wurtzite AlN with Ca on 8.33% of the cation sites and Ti on 8.33% of the cation sites, (0001) film at +1% biaxial strain, one quasi-random Al40Ca4Ti4N48 cell; LDA (remark: the same calculation in r2SCAN+rVV10 missed its lab check); electronic dielectric constant in the basal plane: 5.10; ε<sub>∞</sub> parallel to c: 5.42
monoclinic (P21/c) HfO2 with N on 1.56% of the anion sites and F on 1.56% of the anion sites, stress-free, Hf32O62NF cell; r²SCAN+rVV10 (remark: not checked against measurements); shortest lattice parameter of the pseudocubic cell: 5.100 Å; pseudocubic lattice parameter b<sub>pc</sub>, with a<sub>pc</sub> ≤ b<sub>pc</sub> ≤ c<sub>pc</sub>: 5.181 Å; longest pseudocubic axis: 5.271 Å